Relaxed structures from a DFT study of these cases:
- interstitial He in Ti2N (P42/mnm)
- a neutral N vacancy in Ti2N (P42/mnm)
- He trapped at a vacancy of N in Ti2N (P42/mnm)
- a neutral Ti vacancy in Ti2N (P42/mnm)
- He trapped at a vacancy of Ti in Ti2N (P42/mnm)
- He migration by the interstitial mechanism in Ti2N (P42/mnm)

They can include metastable forms, forms that only their symmetry keeps from distorting, and reference structures, such as a clean host or a free molecule. Many lattices were held, and may come from another functional. Learned potentials proposed many of the starting structures, and made any amorphous part.

A supercell (1 He, 32 N and 64 Ti atoms), relaxed in r2SCAN:
97
Lattice="0 9.8862 6.0565 9.8862 0 -6.0565 0 9.8862 -6.0565" pbc="T T T"
Ti 8.848 10.855 -10.607
N 9.883 4.945 -9.085
Ti 8.418 8.414 -9.085
N 9.877 9.888 -9.085
Ti 6.407 11.347 -9.085
Ti 8.88 5.948 -7.572
N 7.412 7.409 -7.571
Ti 5.952 8.88 -7.573
Ti 3.937 10.894 -7.573
Ti 8.848 10.855 -7.562
N 7.4 12.357 -7.568
Ti 8.888 15.848 -7.564
N 9.885 4.952 -6.069
Ti 6.409 6.404 -6.058
Ti 3.479 8.425 -6.058
Ti 8.42 8.416 -6.059
N 4.95 9.882 -6.059
Ti 6.41 11.349 -6.055
Ti 8.422 13.359 -6.067
Ti 6.409 16.29 -6.056
Ti 8.42 18.302 -6.055
Ti 8.422 3.473 -6.047
N 9.885 14.838 -6.045
N 7.4 2.47 -4.546
Ti 5.924 3.928 -4.544
Ti 3.937 5.955 -4.54
Ti 8.887 5.962 -4.55
N 2.475 7.423 -4.54
N 7.415 7.409 -4.541
Ti 0.997 8.871 -4.545
Ti 5.952 8.874 -4.542
Ti 3.958 10.898 -4.541
Ti 8.877 10.887 -4.542
N 2.479 12.362 -4.533
N 7.422 12.36 -4.547
Ti 5.956 13.826 -4.543
Ti 3.933 15.833 -4.541
Ti 8.88 15.834 -4.541
N 7.412 17.295 -4.543
Ti 3.467 3.478 -3.028
Ti 8.29 3.566 -3.029
N 4.927 4.943 -3.029
N 9.874 4.933 -3.029
Ti 1.464 6.412 -3.028
Ti 6.42 6.39 -3.028
Ti 3.468 8.437 -3.028
Ti 8.424 8.417 -3.029
N 4.964 9.88 -3.028
Ti 1.613 11.196 -3.029
Ti 6.418 11.353 -3.029
He 0.569 12.684 -3.027
Ti 3.514 13.35 -3.029
Ti 8.422 13.363 -3.029
N 4.949 14.831 -3.029
Ti 6.407 16.295 -3.029
N 4.944 19.768 -3.029
N 2.469 2.469 -1.513
Ti 1.013 3.945 -1.515
Ti 5.924 3.928 -1.513
Ti 3.937 5.956 -1.517
N 2.475 7.423 -1.517
N 7.415 7.409 -1.516
Ti 0.997 8.871 -1.511
Ti 5.952 8.874 -1.515
Ti 3.958 10.898 -1.516
Ti 8.877 10.886 -1.515
N 2.479 12.362 -1.524
N 7.422 12.36 -1.51
Ti 5.956 13.826 -1.514
Ti 1.049 13.878 -1.452
Ti 3.933 15.833 -1.516
N 2.474 17.307 -1.515
Ti 1.466 1.474 0.003
Ti 3.478 3.48 -0.006
N 4.937 4.949 0.001
Ti 1.467 6.423 -0.003
Ti 3.479 8.425 0.001
N 0.001 9.884 0.002
N 4.95 9.882 0.002
Ti 6.41 11.349 -0.003
Ti 1.466 11.36 -0.003
Ti 3.478 13.366 0.006
N 4.937 14.835 -0.002
Ti 1.467 16.309 0.003
Ti 1.05 3.994 1.45
N 2.474 7.421 1.514
Ti 1.008 8.885 1.513
Ti 5.952 8.88 1.516
Ti 3.937 10.894 1.516
N 2.469 12.355 1.513
Ti 1.013 13.831 1.514
Ti 1.46 6.406 3.028
Ti 3.477 8.419 3.028
N 0.002 9.885 3.028
Ti 1.468 11.352 3.028
Ti 1.008 8.885 4.543
N 0.001 9.884 6.055

A supercell (1 He, 32 N and 64 Ti atoms), relaxed in r2SCAN:
97
Lattice="0 9.8862 6.0565 9.8862 0 -6.0565 0 9.8862 -6.0565" pbc="T T T"
Ti 8.889 10.908 -10.598
Ti 8.419 8.426 -9.086
Ti 6.409 11.347 -9.086
Ti 8.877 5.952 -7.577
N 7.418 7.418 -7.571
Ti 5.947 8.875 -7.571
Ti 3.936 10.889 -7.571
Ti 8.881 10.897 -7.572
N 7.41 12.355 -7.571
Ti 8.88 15.834 -7.567
N 9.882 0.011 -6.054
Ti 8.398 3.484 -6.061
N 4.942 4.941 -6.053
N 9.87 4.947 -6.069
Ti 6.412 6.408 -6.056
Ti 3.479 8.423 -6.05
Ti 8.424 8.42 -6.056
N 4.945 9.882 -6.056
N 9.883 9.89 -6.056
Ti 6.403 11.353 -6.056
Ti 8.416 13.364 -6.056
N 9.885 14.832 -6.053
Ti 6.43 16.289 -6.061
Ti 8.424 18.312 -6.054
Ti 4.029 15.915 -4.587
N 7.402 2.47 -4.543
Ti 5.942 3.935 -4.543
Ti 8.879 5.946 -4.543
Ti 3.941 5.953 -4.541
N 2.47 7.417 -4.541
N 7.421 7.415 -4.543
Ti 1.006 8.887 -4.54
Ti 5.953 8.881 -4.541
Ti 3.934 10.892 -4.538
Ti 8.875 10.892 -4.541
N 2.478 12.382 -4.542
N 7.407 12.358 -4.543
Ti 5.949 13.826 -4.542
Ti 8.886 15.837 -4.543
N 7.426 17.303 -4.543
He 2.476 14.834 -3.79
Ti 3.48 3.473 -3.03
Ti 8.418 3.48 -3.032
N 4.944 4.944 -3.03
Ti 1.461 6.413 -3.03
Ti 6.415 6.407 -3.031
Ti 3.478 8.415 -3.028
Ti 8.436 8.412 -3.029
N -0.001 9.893 -3.028
N 4.945 9.874 -3.027
N 9.884 9.899 -3.027
Ti 1.468 11.351 -3.028
Ti 6.392 11.361 -3.029
Ti 3.555 13.272 -2.984
Ti 8.413 13.366 -3.031
N 0.022 14.823 -3.029
N 4.918 14.837 -3.028
N 9.884 14.829 -3.03
Ti 6.409 16.293 -3.032
N 4.942 19.766 -3.027
N 2.468 2.471 -1.518
Ti 0.996 3.935 -1.52
Ti 5.95 3.934 -1.52
Ti 3.946 5.951 -1.52
N 2.473 7.415 -1.518
N 7.426 7.418 -1.517
Ti 1.005 8.884 -1.514
Ti 5.953 8.875 -1.517
Ti 3.93 10.87 -1.51
Ti 8.875 10.897 -1.517
N 2.467 12.342 -1.502
N 7.402 12.354 -1.517
Ti 0.983 13.801 -1.488
Ti 5.947 13.825 -1.511
Ti 3.959 15.858 -1.487
N 2.475 17.317 -1.502
Ti 1.467 1.466 -0.003
Ti 3.499 3.455 -0.027
N 4.958 4.939 -0.012
Ti 1.442 6.431 -0.027
Ti 3.475 8.42 -0.003
N 4.946 9.875 0.003
Ti 1.462 11.349 0.006
Ti 6.403 11.347 0.003
Ti 3.478 13.355 0.006
Ti 1.463 16.304 0.006
Ti 0.911 3.856 1.471
N 2.463 7.39 1.515
Ti 1.007 8.881 1.518
Ti 5.939 8.864 1.515
Ti 3.935 10.886 1.517
N 2.472 12.356 1.515
Ti 1 13.819 1.516
Ti 3.473 8.421 3.028
Ti 1.464 11.358 3.029
Ti 1.383 6.502 3.073
Ti 1.011 8.902 4.547

A supercell (1 He, 31 N and 64 Ti atoms), relaxed in r2SCAN:
96
Lattice="0 9.8862 6.0565 9.8862 0 -6.0565 0 9.8862 -6.0565" pbc="T T T"
Ti 8.93 10.95 -10.444
Ti 8.423 8.432 -9.111
N 4.949 9.882 -9.086
Ti 6.434 11.336 -9.089
Ti 8.417 13.36 -9.081
Ti 8.888 5.954 -7.57
N 7.418 7.415 -7.577
Ti 5.942 8.868 -7.569
Ti 3.958 10.902 -7.571
Ti 8.889 10.901 -7.558
N 7.409 12.357 -7.566
Ti 8.873 15.817 -7.57
Ti 8.406 3.51 -6.058
N 4.941 4.951 -6.057
Ti 6.419 6.401 -6.058
Ti 3.452 8.431 -6.058
Ti 8.412 8.417 -6.058
N 4.942 9.88 -6.057
Ti 1.45 11.305 -6.058
Ti 6.412 11.348 -6.058
Ti 8.412 13.365 -6.057
Ti 6.414 16.276 -6.057
Ti 8.469 18.261 -6.057
N 7.412 2.476 -4.564
Ti 8.89 10.901 -4.557
Ti 5.943 3.939 -4.543
Ti 3.937 5.952 -4.545
Ti 8.889 5.955 -4.545
N 2.473 7.408 -4.544
N 7.418 7.415 -4.538
Ti 1.017 8.862 -4.474
Ti 5.942 8.867 -4.546
Ti 3.958 10.902 -4.544
N 2.467 12.345 -4.548
N 7.409 12.357 -4.549
Ti 5.943 13.812 -4.543
Ti 3.942 15.835 -4.544
Ti 8.873 15.816 -4.545
N 7.415 17.291 -4.545
Ti 3.474 3.48 -3.029
N 4.939 4.944 -3.029
Ti 1.465 6.407 -3.026
Ti 6.413 6.4 -3.033
Ti 3.469 8.424 -3.025
Ti 8.422 8.432 -3.004
N 0.019 9.885 -2.97
N 4.949 9.882 -3.029
Ti 1.49 11.334 -3.038
Ti 6.434 11.335 -3.026
Ti 3.473 13.367 -3.03
Ti 8.417 13.36 -3.034
N 0.003 14.821 -3.029
N 4.939 14.83 -3.03
Ti 6.413 16.286 -3.026
Ti 8.931 10.95 -1.671
N 2.467 2.459 -1.51
Ti 1.006 3.933 -1.514
Ti 5.943 3.926 -1.515
Ti 3.942 5.948 -1.514
N 2.474 7.404 -1.51
N 7.415 7.405 -1.514
Ti 5.916 8.845 -1.51
Ti 1.006 8.869 -1.509
Ti 3.941 10.89 -1.517
N 2.48 12.36 -1.514
N 7.412 12.362 -1.494
Ti 1.007 13.82 -1.51
Ti 5.943 13.825 -1.516
Ti 3.937 15.838 -1.513
N 2.473 17.294 -1.514
Ti 3.469 3.473 -0.001
N 0.004 4.941 -0.001
N 4.94 4.937 -0.001
Ti 1.475 6.394 -0.001
Ti 3.468 8.416 -0.001
N 0.004 9.88 -0.001
N 4.93 9.877 -0.001
He 8.168 10.43 -0.002
Ti 1.48 11.349 -0.001
Ti 6.316 11.423 -0.001
Ti 3.489 13.355 -0.001
N 0.002 14.821 -0.001
Ti 1.45 16.313 -0.001
Ti 1.006 3.933 1.512
N 2.474 7.404 1.508
Ti 5.916 8.845 1.508
Ti 1.006 8.869 1.507
Ti 3.941 10.89 1.516
N 2.48 12.36 1.512
Ti 1.007 13.82 1.508
Ti 1.465 6.407 3.024
Ti 3.469 8.423 3.023
N 0.02 9.884 2.968
Ti 1.49 11.334 3.036
N 0.003 14.821 3.027
Ti 1.017 8.862 4.472

A supercell (1 He, 32 N and 63 Ti atoms), relaxed in r2SCAN:
96
Lattice="0 9.8862 6.0565 9.8862 0 -6.0565 0 9.8862 -6.0565" pbc="T T T"
Ti 8.863 10.881 -10.644
Ti 8.423 8.436 -9.083
Ti 8.881 5.955 -7.573
N 7.414 7.429 -7.57
Ti 5.942 8.898 -7.573
Ti 3.918 10.923 -7.588
Ti 8.878 10.894 -7.581
N 7.411 12.358 -7.573
Ti 8.871 15.835 -7.578
Ti 8.352 3.518 -6.058
N 9.884 4.9 -6.058
N 4.941 4.956 -6.057
Ti 6.407 6.424 -6.057
Ti 3.505 8.366 -6.057
Ti 8.423 8.435 -6.057
N 4.885 9.899 -6.058
N 9.884 9.898 -6.057
Ti 6.389 11.356 -6.057
Ti 8.413 13.364 -6.057
N 9.871 14.835 -6.057
Ti 0.98 8.877 -4.588
N 7.395 2.478 -4.541
Ti 5.941 3.953 -4.544
Ti 3.935 5.952 -4.544
Ti 8.881 5.955 -4.541
N 2.462 7.41 -4.541
N 7.414 7.429 -4.544
Ti 5.943 8.898 -4.542
Ti 3.919 10.923 -4.527
Ti 8.878 10.894 -4.534
N 2.515 12.415 -4.475
N 7.411 12.358 -4.541
Ti 5.948 13.831 -4.548
Ti 3.928 15.846 -4.548
Ti 8.87 15.835 -4.536
N 7.398 17.299 -4.537
Ti 3.497 3.51 -3.093
N 0.026 9.927 -3.073
N 4.925 0.019 -3.025
Ti 6.399 1.477 -3.031
Ti 8.42 3.473 -3.044
N 0.004 4.939 -3.025
N 4.95 4.964 -3.021
Ti 1.46 6.416 -3.031
Ti 6.405 6.422 -3.034
Ti 3.46 8.434 -3.044
Ti 8.424 8.436 -3.032
N 4.925 9.905 -3.033
Ti 1.491 11.391 -2.998
Ti 6.399 11.364 -3.027
Ti 3.498 13.396 -2.965
Ti 8.42 13.36 -3.014
N 4.95 14.851 -3.038
Ti 6.404 16.308 -3.024
N 2.514 2.529 -1.582
Ti 1.022 3.934 -1.531
Ti 5.948 3.944 -1.51
Ti 3.928 5.96 -1.51
N 2.458 7.425 -1.517
N 7.398 7.413 -1.521
Ti 0.995 8.894 -1.525
Ti 5.936 8.886 -1.522
Ti 3.934 10.897 -1.508
Ti 8.863 10.882 -1.47
N 2.471 12.37 -1.498
N 7.395 12.364 -1.517
Ti 0.999 13.836 -1.509
Ti 5.941 13.839 -1.514
Ti 3.935 15.839 -1.514
N 2.462 17.296 -1.517
He 1.438 1.464 0.006
Ti 3.431 3.444 -0.001
N 4.917 4.931 -0.001
Ti 1.453 6.405 -0.001
Ti 6.387 6.404 -0.001
Ti 3.466 8.424 -0.001
Ti 8.369 8.383 -0.001
N 9.82 9.834 -0.001
N 4.935 9.884 -0.001
Ti 1.456 11.359 -0.001
Ti 6.396 11.361 -0.001
Ti 3.48 13.378 -0.001
Ti 1.457 16.299 -0.001
Ti 1.022 3.932 1.529
N 2.458 7.425 1.515
Ti 0.996 8.894 1.523
Ti 5.937 8.887 1.521
Ti 3.934 10.897 1.507
N 2.471 12.37 1.497
Ti 0.999 13.836 1.507
N 0.004 4.939 3.023
Ti 1.46 6.416 3.029
Ti 3.46 8.433 3.042
Ti 1.491 11.392 2.997
N 0.026 9.928 3.071
Ti 0.98 8.878 4.586
